Computed values

ScAlO₃ perovskite [Pnma, orthorhombic] / HISS / computed minimum vertical band gap 7.743 eV
wurtzite CdSe(101̄0) [P6₃mc, hexagonal], t_film = 14.9 Å / bond-order (force field) / specific surface energy 0.64 J/m²